First-principles data

Calculations on Ti3C2 MXene (P6_3/mmc, no. 194) (pressurized to 4 GPa) with PET-OMat-S (machine-learned potential) yield a volume of 12.0 Å³/atom. With PET-MAD-S 1.6 (machine-learned potential), we obtain for BaSb2 (P2_1/m, no. 11) (+1.5% strain applied along the [010] axis) a volume of 36.4 Å³/atom. With HSE06@PBE, we obtain for a sheet of HgPSeS2 (on the lattice of HgSbSeS2) an electron affinity of 4.05 eV. With PBEsol, we obtain for a free-standing 2D crystal of WMoTe4 (biaxial strain ε_∥ = +4%) a work function of 4.71 eV. Calculations on TiTaCoAl (Pmmm) (+2.25% shear strain between [001] and [100]) with PW91 yield a density of states within about 0.2 eV of the Fermi level of 1.041 states/eV per atom, a mean Fermi velocity of 3.387 10⁵ m/s, an energy relative to the unstrained cell of 1.323 meV/atom and a shear stress of 1.215 GPa. Calculations on Ta2W3CN4 (P-6m2, no. 187) ((11-20) in-plane biaxial strain of +2%) with r2SCAN yield a density of states within about 0.2 eV of the Fermi level of 0.362 states/eV per atom and a mean in-plane stress, positive in tension of 14.81 GPa. With PBE+U, we obtain for Rb6Cr2O7 (P2_1/c, no. 14) a magnetic moment of 0.00 μB/atom. Calculations on Sn3S5Se (P3m1) (-1.5% biaxial strain in the (0001) plane) with LDA yield a volume of 21.7 Å³/atom. With MACE-MPA-0 (machine-learned potential), we obtain for Ni2GaAs (Pmn21) a formation energy of -0.31 eV/atom. With PBE+D3, we obtain for Al4B3P7 (Cm) (remark: doubtful) an electron effective mass of 0.33 m_e. Calculations on Lu2CdS4 (Fd-3m) (+0.8% biaxial strain in the (001) plane) with r2SCAN yield a density of 5.744 g/cm³, a mean distance to the nearest neighbour of 2.595 Å, a shortest distance from Lu to its first shell of neighbours of 2.679 Å, a longest distance from Lu to its first shell of neighbours of 2.689 Å and a strain normal to the (001) plane of -1.054 %. As measured, unstrained Lu2CdS4 (spinel, Fd-3m) has a density of 5.85 g/cm³. Calculations on Cd2BeSSe2 (I-4m2, no. 119) with r2SCAN yield a lowest optical phonon at the zone centre (negative if imaginary) of 45.80 cm⁻¹, a mean electronic relative permittivity of 5.912 and a long-wavelength refractive index (mean over directions) of 2.431.